First-principles data

alpha-quartz silica [P3_221], Al incorporated on the Si sublattice next to B incorporated on the Si sublattice, ground-state structure at each charge state q / HSE (remark: the pair may not be bound; not checked against measurements) / lowest principal value of the defect elastic dipole, q = -2, Fermi energy at the valence-band maximum (expansion positive) -3.2 eV / P2 (principal elastic dipole components ordered P1 ≤ P2 ≤ P3, positive = expansive), q = -2, EF = E_VBM -2.2 eV / maximum eigenvalue of the elastic dipole tensor Pij for q = -2 and EF = E_VBM (positive = expansive) 2.2 eV
aminated m-HfO2(001) (3.8 μ-NH2 nm⁻², 3.8 μ-OH nm⁻²), C atom (in C7H5CoO2; bonded to O and Co) of reacted CoCp(CO)2 (turned into C7H7CoNO2 (with NH2 from the slab, on Hf)), at a coverage of 0.95/nm² / r²SCAN ΔSCF on r²SCAN+rVV10 geometries (remark: its lab check passed, but had no case like this; the surface is metastable, as it has a lower form; other products may be lower; less sure, as electrons probably drifted into a level that the hole pulls down) / C 1s core ionization energy (relative to the vacuum level of the surface with no adsorbate, calibrated using one experimental peak) 290.61 eV